alpha-aluminium oxide, complex formed by a chlorine-on-oxygen substitution and a gallium-on-aluminum substitution, lowest-energy configuration for each charge state by HSE06 (remark: the supercell may bias an open shell's anisotropy; a charge isn't stable at this strain; not checked against measurements) => change in defect formation energy at -1.5% volumetric strain under hydrostatic deformation, charge state +2, Fermi level at the VBM 408 meV, formation energy at -2% (001) biaxial strain relative to the unstrained crystal, charge state +2, Fermi level at the valence band maximum 966 meV
quartz (silicon dioxide) in P3₂21, complex formed by a gallium-on-silicon substitution and a copper interstitial defect, lowest-energy configuration for each charge state by HSE06 (remark: not checked against measurements) => ΔEf (q = 0) at a hydrostatic volume change ΔV/V0 = -1.5% 68 meV, ΔEf (q = 0) at a hydrostatic volume change ΔV/V0 = +1.5% -63 meV, ΔE_form (-2% biaxial strain, (001) plane, q = 0) 209 meV, ΔE_form (+2% biaxial strain, (001) plane, q = 0) -186 meV, formation enthalpy change of the defect in charge state 0 with uniaxial loading along [100] to -1% strain, preferred orientation 27 meV, formation enthalpy change of the defect in charge state 0 with uniaxial loading along [100] to +1% strain, preferred orientation -60 meV
GaN (gallium(III) nitride), complex formed by a zinc-on-gallium substitution and a beryllium interstitial defect, lowest-energy configuration for each charge state by HSE06 (remark: not checked against measurements) => change in defect formation energy at -1.5% volumetric strain under hydrostatic deformation, charge state +1, Fermi level at the VBM 122 meV, change in defect formation energy at +1.5% volumetric strain under hydrostatic deformation, charge state +1, Fermi level at the VBM -120 meV, formation energy at -2% (001) biaxial strain relative to the unstrained crystal, charge state +1, Fermi level at the valence band maximum 170 meV, formation energy at +2% (001) biaxial strain relative to the unstrained crystal, charge state +1, Fermi level at the valence band maximum -42 meV, ΔE_form (-1% strain, uniaxial stress ∥ [100], q = +1, EF at VBM, most stable orientation) 60 meV, ΔE_form (+1% strain, uniaxial stress ∥ [100], q = +1, EF at VBM, most stable orientation) 4 meV
cubic indium sesquioxide, complex formed by a fluorine-on-oxygen substitution and a gallium-on-indium substitution, lowest-energy configuration for each charge state by HSE06 (remark: not checked against measurements) => change in defect formation energy at -1.5% volumetric strain under hydrostatic deformation, charge state +1, Fermi level at the VBM -99 meV, change in defect formation energy at +1.5% volumetric strain under hydrostatic deformation, charge state +1, Fermi level at the VBM 93 meV, E_f(ε) − E_f(0) for charge state q = +1 with EF at the VBM, biaxial strain ε = -2% in the (001) plane, most favorable orientation -120 meV, E_f(ε) − E_f(0) for charge state q = +1 with EF at the VBM, biaxial strain ε = +2% in the (001) plane, most favorable orientation 134 meV, ΔE_form (-1% strain, uniaxial stress ∥ [110], q = +1, EF at VBM, most stable orientation) -27 meV, ΔE_form (+1% strain, uniaxial stress ∥ [110], q = +1, EF at VBM, most stable orientation) 14 meV
monoclinic HfO2 in P21/c, Sr on Hf's site next to interstitial H, in its lowest form at each charge by HSE06 (remark: the pair may not be bound; not checked against measurements) => change in defect formation energy at -1.5% volumetric strain under hydrostatic deformation, charge state -3, Fermi level at the VBM 352 meV, change in defect formation energy at +1.5% volumetric strain under hydrostatic deformation, charge state -3, Fermi level at the VBM -304 meV, formation energy at +2% (001) biaxial strain relative to the unstrained crystal, charge state -3, Fermi level at the valence band maximum -626 meV, ΔEf (q = -3, EF = E_VBM) at -1% strain under uniaxial stress along [100] 183 meV, ΔEf (q = -3, EF = E_VBM) at +1% strain under uniaxial stress along [100] -189 meV
GaAs (gallium(III) arsenide), bismuth-on-gallium substitution, lowest-energy configuration for each charge state by HSE06 => ΔEf (q = 0) at a hydrostatic volume change ΔV/V0 = -1.5% 161 meV, ΔEf (q = 0) at a hydrostatic volume change ΔV/V0 = +1.5% -157 meV, ΔE_form (-2% biaxial strain, (001) plane, q = 0) 230 meV, ΔE_form (+2% biaxial strain, (001) plane, q = 0) -254 meV, ΔE^f (q = 0, σ ∥ [110], ε = -1%) 54 meV, ΔE^f (q = 0, σ ∥ [110], ε = +1%) -66 meV
InP (indium(III) phosphide), complex formed by a silicon-on-indium substitution and a vacant indium site, lowest-energy configuration for each charge state by HSE06 => change in defect formation energy at -1.5% volumetric strain under hydrostatic deformation, charge state -2, Fermi level at the VBM -256 meV, change in defect formation energy at +1.5% volumetric strain under hydrostatic deformation, charge state -2, Fermi level at the VBM 224 meV, E_f(ε) − E_f(0) for charge state q = -2 with EF at the VBM, biaxial strain ε = -2% in the (001) plane, most favorable orientation -517 meV, E_f(ε) − E_f(0) for charge state q = -2 with EF at the VBM, biaxial strain ε = +2% in the (001) plane, most favorable orientation -58 meV, ΔE_form (-1% strain, uniaxial stress ∥ [110], q = -2, EF at VBM, most stable orientation) -189 meV, ΔE_form (+1% strain, uniaxial stress ∥ [110], q = -2, EF at VBM, most stable orientation) -25 meV
β-gallia, complex formed by a beryllium-on-gallium substitution and a fluorine-on-oxygen substitution, lowest-energy configuration for each charge state by HSE06 (remark: the supercell may bias an open shell's anisotropy; not checked against measurements) => change in defect formation energy at -1.5% volumetric strain under hydrostatic deformation, charge state +1, Fermi level at the VBM -81 meV, change in defect formation energy at +1.5% volumetric strain under hydrostatic deformation, charge state +1, Fermi level at the VBM 73 meV, formation energy at -2% (001) biaxial strain relative to the unstrained crystal, charge state +1, Fermi level at the valence band maximum -96 meV, formation energy at +2% (001) biaxial strain relative to the unstrained crystal, charge state +1, Fermi level at the valence band maximum 139 meV, ΔEf (q = +1, EF = E_VBM) at -1% strain under uniaxial stress along [100] 7 meV, ΔEf (q = +1, EF = E_VBM) at +1% strain under uniaxial stress along [100] -10 meV
cubic scandium(III) oxide in Ia-3, complex formed by a magnesium-on-scandium substitution and a nitrogen-on-oxygen substitution, lowest-energy configuration for each charge state by HSE06 (remark: the supercell may bias an open shell's anisotropy; not checked against measurements) => change in defect formation energy at -1.5% volumetric strain under hydrostatic deformation, charge state +1, Fermi level at the VBM 23 meV, change in defect formation energy at +1.5% volumetric strain under hydrostatic deformation, charge state +1, Fermi level at the VBM -30 meV, E_f(ε) − E_f(0) for charge state q = +1 with EF at the VBM, biaxial strain ε = +2% in the (001) plane, most favorable orientation -64 meV, ΔE_form (-1% strain, uniaxial stress ∥ [110], q = +1, EF at VBM, most stable orientation) -66 meV, ΔE_form (+1% strain, uniaxial stress ∥ [110], q = +1, EF at VBM, most stable orientation) -23 meV
tetragonal rutile stannic oxide, tantalum-on-tin substitution, lowest-energy configuration for each charge state by HSE06 (remark: not checked against measurements) => change in defect formation energy at -1.5% volumetric strain under hydrostatic deformation, charge state +1, Fermi level at the VBM -44 meV, change in defect formation energy at +1.5% volumetric strain under hydrostatic deformation, charge state +1, Fermi level at the VBM 44 meV, formation energy at -2% (001) biaxial strain relative to the unstrained crystal, charge state +1, Fermi level at the valence band maximum -66 meV, formation energy at +2% (001) biaxial strain relative to the unstrained crystal, charge state +1, Fermi level at the valence band maximum 52 meV, ΔEf (q = +1, EF = E_VBM) at -1% strain under uniaxial stress along [100] -8 meV, ΔEf (q = +1, EF = E_VBM) at +1% strain under uniaxial stress along [100] 4 meV
α-quartz GeO2 in P3121, N on O's site next to Y on Ge's site, in its lowest form at each charge by HSE06 (remark: the pair may not be bound; not checked against measurements) => change in defect formation energy at -1.5% volumetric strain under hydrostatic deformation, charge state -2, Fermi level at the VBM 47 meV, change in defect formation energy at +1.5% volumetric strain under hydrostatic deformation, charge state -2, Fermi level at the VBM -50 meV, formation energy at -2% (001) biaxial strain relative to the unstrained crystal, charge state -2, Fermi level at the valence band maximum -49 meV, formation energy at +2% (001) biaxial strain relative to the unstrained crystal, charge state -2, Fermi level at the valence band maximum -48 meV, ΔE_form (-1% strain, uniaxial stress ∥ [100], q = -2, EF at VBM, most stable orientation) -37 meV, ΔE_form (+1% strain, uniaxial stress ∥ [100], q = -2, EF at VBM, most stable orientation) -27 meV
4H-silicon carbide, complex formed by a beryllium-on-silicon substitution and a nitrogen-on-carbon substitution, lowest-energy configuration for each charge state by HSE06 (remark: not checked against measurements) => ΔEf (q = 0) at a hydrostatic volume change ΔV/V0 = -1.5% -81 meV, ΔEf (q = 0) at a hydrostatic volume change ΔV/V0 = +1.5% 72 meV, ΔE_form (-2% biaxial strain, (001) plane, q = 0) -292 meV, ΔE_form (+2% biaxial strain, (001) plane, q = 0) 171 meV, formation enthalpy change of the defect in charge state 0 with uniaxial loading along [100] to -1% strain, preferred orientation -71 meV, formation enthalpy change of the defect in charge state 0 with uniaxial loading along [100] to +1% strain, preferred orientation 19 meV
AlN (aluminum nitride), complex formed by an yttrium-on-aluminum substitution and a zirconium-on-aluminum substitution, lowest-energy configuration for each charge state by HSE06 (remark: not checked against measurements) => ΔEf (q = 0) at a hydrostatic volume change ΔV/V0 = -1.5% 433 meV, ΔEf (q = 0) at a hydrostatic volume change ΔV/V0 = +1.5% -421 meV, ΔE_form (-2% biaxial strain, (001) plane, q = 0) 1160 meV, ΔE_form (+2% biaxial strain, (001) plane, q = 0) -1167 meV, formation enthalpy change of the defect in charge state 0 with uniaxial loading along [100] to -1% strain, preferred orientation 193 meV, formation enthalpy change of the defect in charge state 0 with uniaxial loading along [100] to +1% strain, preferred orientation -234 meV
Si (silicon), complex formed by substitutional zinc and a chromium interstitial defect, lowest-energy configuration for each charge state by HSE06 => change in defect formation energy at -1.5% volumetric strain under hydrostatic deformation, charge state +1, Fermi level at the VBM 90 meV, change in defect formation energy at +1.5% volumetric strain under hydrostatic deformation, charge state +1, Fermi level at the VBM -89 meV, E_f(ε) − E_f(0) for charge state q = +1 with EF at the VBM, biaxial strain ε = -2% in the (001) plane, most favorable orientation 230 meV, E_f(ε) − E_f(0) for charge state q = +1 with EF at the VBM, biaxial strain ε = +2% in the (001) plane, most favorable orientation 5 meV, ΔE_form (-1% strain, uniaxial stress ∥ [110], q = +1, EF at VBM, most stable orientation) 76 meV, ΔE_form (+1% strain, uniaxial stress ∥ [110], q = +1, EF at VBM, most stable orientation) -27 meV
Cu2O in Pn-3m, Cl on O's site next to a vacancy of O, in its lowest form at each charge by HSE06 (remark: not checked against measurements) => change in defect formation energy at -1.5% volumetric strain under hydrostatic deformation, charge state -1, Fermi level at the VBM -118 meV, change in defect formation energy at +1.5% volumetric strain under hydrostatic deformation, charge state -1, Fermi level at the VBM 92 meV, E_f(ε) − E_f(0) for charge state q = -1 with EF at the VBM, biaxial strain ε = -2% in the (001) plane, most favorable orientation -149 meV, E_f(ε) − E_f(0) for charge state q = -1 with EF at the VBM, biaxial strain ε = +2% in the (001) plane, most favorable orientation -80 meV, ΔE_form (-1% strain, uniaxial stress ∥ [110], q = -1, EF at VBM, most stable orientation) -96 meV, ΔE_form (+1% strain, uniaxial stress ∥ [110], q = -1, EF at VBM, most stable orientation) -62 meV
cubic Y2O3 in Ia-3, Al on Y's site next to Zr on Y's site, in its lowest form at each charge by HSE06 (remark: the supercell may bias an open shell's anisotropy; unreliable, as a carrier is only weakly bound; not checked against measurements) => ΔEf (q = 0) at a hydrostatic volume change ΔV/V0 = -1.5% -197 meV, ΔEf (q = 0) at a hydrostatic volume change ΔV/V0 = +1.5% 174 meV, change in defect formation energy at -2% biaxial strain in the (001) plane, most favorable orientation, charge state 0 -421 meV, change in defect formation energy at +2% biaxial strain in the (001) plane, most favorable orientation, charge state 0 50 meV, formation enthalpy change of the defect in charge state 0 with uniaxial loading along [110] to -1% strain, preferred orientation -132 meV, formation enthalpy change of the defect in charge state 0 with uniaxial loading along [110] to +1% strain, preferred orientation -35 meV